Simulation summary

formula & symmetry & case & method & remark & result \\
\hline
BiCo$_{2}$MgO$_{6}$ & R3, No. 146 & neutral Co-on-Mg antisite (CoMg), 40-atom simulation cell & HISS & - & net spin magnetic moment per cell 7 μ_B; maximum site-projected spin moment 2.722 μ_B \\
InAlPSb & R3m & Mg substituting for In (next to 4 Sb), 1 in 8 & r2SCAN meta-GGA & doubtful: the moment doesn't fit the electron count, so bands are partly filled on this k-mesh & net spin magnetic moment per cell 0.543 μ_B; maximum site-projected spin moment 0.043 μ_B \\
delafossite CuGaO$_{2}$ & - & substitutional P impurity at the Cu site (PCu), doped with 14.3% phosphorus & r²SCAN+D3(BJ) & - & net spin magnetic moment per cell 1.938 μ_B; maximum site-projected spin moment 0.335 μ_B \\
Cs$_{2}$La$_{2}$SSe$_{3}$ & P3m1, No. 156 & substitutional As impurity at the Se site (AsSe) (site 2 of 3), doped with 16.7% arsenic & r²SCAN+D3(BJ)-ATM & - & net spin magnetic moment per cell 1 μ_B; maximum site-projected spin moment 0.679 μ_B \\
kesterite Cu$_{2}$GeTe$_{4}$Zn & - & substitutional Nb impurity at the Ge site (NbGe), 1 out of 4 & rMS-RPBEl & - & net spin magnetic moment per cell 0.991 μ_B; maximum site-projected spin moment 0.891 μ_B \\
BiNaO$_{6}$Ti$_{2}$ & P4mm, No. 99 & substitutional Si impurity at the Bi site (SiBi), 1 out of 4 & r²SCAN+rVV10 & doubtful: it relaxed to a cell whose proportions differ from the given one's by over 8% & net spin magnetic moment per cell 1 μ_B; maximum site-projected spin moment 0.089 μ_B \\
GaNbO$_{4}$ & C2/m, No. 12 & substitutional Sn impurity at the Ga site (SnGa), 1 out of 6 & r²SCAN+rVV10 & - & net spin magnetic moment per cell 1 μ_B; maximum site-projected spin moment 0.214 μ_B \\
In$_{3}$NiSc$_{4}$ & P4/mmm, No. 123 & substitutional Sn impurity at the In site (SnIn) (site 1 of 2), 1 out of 12 & r²SCAN+rVV10 & doubtful & net spin magnetic moment per cell 4.499 μ_B \\
AlRb$_{6}$Sb$_{3}$ & P2$_{1}$/m, No. 11 & substitutional Si impurity at the Al site (SiAl), 1 out of 4 & HISS & doubtful & net spin magnetic moment per cell 1 μ_B \\
BaO & P4$_{2}$/mnm, No. 136 & substitutional Y impurity at the Ba site (YBa), 1 out of 16 & DD-RSH-CAM & doubtful & net spin magnetic moment per cell 1 μ_B \\
BaMnAl3 & Pm-3m & neutral Al vacancy, 40-atom cell & HSE06 hybrid DFT & doubtful & net spin magnetic moment per cell 13.8 μ_B; maximum site-projected spin moment 3.356 μ_B \\
pseudobrookite MgO$_{5}$Ti$_{2}$ & - & substitutional Fe impurity at the Mg site (FeMg), 1 out of 6 & PBEsol+U & - & net spin magnetic moment per cell 4 μ_B; maximum site-projected spin moment 3.697 μ_B \\